Calculated properties

A surface Ge atom (bonded to 3 Ge, and to O of the adsorbate; 1.7 Å below the adsorbate-free surface's top heavy atom) beside reacted CO (turned into CHO2 (with OH from the slab, on Ge)) on Ge(100)(2×1) with 0.5 ML OH and 0.5 ML H paired on each dimer, with OH confined to one side of the row (adsorbate coverage of 0.78 per nm²) was studied in HSE06 ΔSCF on r²SCAN+rVV10 geometries (remark: a 3p hole stands in for the 3d one; other products may be lower), where its Ge 3d5/2 core ionization energy (relative to the vacuum level of the surface with no adsorbate, calibrated using one experimental peak) equals 34.67 eV and its EB(Ge 3d5/2) − EB(substrate Ge 3d5/2) equals 0.72 eV.